Simulation summary

Calculations on CaPu2Te4 (No. 122) with r2SCAN+rVV10 yield a valence band edge splitting ΔEv between spin channels of 0.20 eV and a width of the fully spin-polarized energy window above the CBM of 1.27 eV.